First-principles data

CoMg5O6(111) surface (space group C2/m) (top layer Mg2O2, then MgCoO2) was studied in r2SCAN+U, where its calculated surface bandgap E_g equals 2.80 eV.
The (10-14) surface of ScGa(BO3)2 (space group R-3) (ending in O over O and ScGaB2O2) was studied in r²SCAN, where its calculated surface bandgap E_g equals 4.46 eV.
ReSr2LiN4(10-1) surface (space group P2_1/m) (top layer Li, then Sr) was studied in r²SCAN, where its calculated surface bandgap E_g equals 2.20 eV.
The (100) surface of Bi2Fe2Ga2O9 (space group Pbam) (ending in Bi over GaO) was studied in r2SCAN+U, where its calculated surface bandgap E_g equals 1.69 eV.
Within r2SCAN+U, the (100) surface of MgMo2O5 (space group Cmcm) (ending in MgMo2O5 over MgMo2O5) is found to have a calculated surface bandgap E_g of 1.38 eV.
The (10-1) face of La2NiMnO6 (lanthanum nickel manganite) (space group P2_1/c) (top layer O, then O and O) was studied in r2SCAN+U, where its calculated surface bandgap E_g equals 1.31 eV.
Li5NBr2(100) surface (space group Immm) (top layer Li5NBr2, then Li5NBr2) was studied in r²SCAN, where its calculated surface bandgap E_g equals 1.96 eV.
Within r²SCAN, Be2MgN2(10-11) surface (space group P-3m1) (top layer Be, then N) is found to have a calculated surface bandgap E_g of 3.12 eV.
TiHf3O8(010) surface (space group P-1) (top layer 2 O, then O) was studied in r²SCAN, where its calculated surface bandgap E_g equals 3.00 eV.
Within r2SCAN+rVV10, the (0001) face of Na2Sn(OH)6 (sodium stannate trihydrate) (space group R-3) (top layer 3 H, then 3 O) is found to have a calculated surface bandgap E_g of 4.19 eV.
perovskite VSmO3(100) surface (top layer 2 O, then Sm) was studied in r2SCAN+U (remark: 4f levels left out), where its calculated surface bandgap E_g equals 1.39 eV.
Th2S3-type titanium(III) oxide(101) surface (space group Pnma) (top layer O, then O and TiO) was studied in r2SCAN+U, where its calculated surface bandgap E_g equals 0.88 eV.